Computed values

Si DB (back bonds: 2 Ge, 1 O) near the HfO2/SiO2/Si0.75Ge0.25(001) interface (Si0.75Ge0.25 pseudomorphic to Si), 0.4 Å into the Si0.75Ge0.25 from interface 4, the lower (001) face of Si0.75Ge0.25 against SiO2, total charge 0, reaction: Si• + HF → Si-F + H; r2SCAN (remark: one path at one site in one model; the released atom ends up bonded, not free; an end point may not be fully relaxed; more than one step, with one saddle converged; not checked against measurements); E_TS relative to neutral DB + HF(g) 0.65 eV